DFT results

According to RPBE + dilute-defect thermodynamics, AlPd in P213 (0.2 at% Pd above stoichiometry) (remark: the same calculation in r2SCAN missed its lab check on diffusion in compounds) has an Arrhenius activation energy of diffusion by Pd interstitials at 300 °C, including defect formation and migration of 3.00 eV.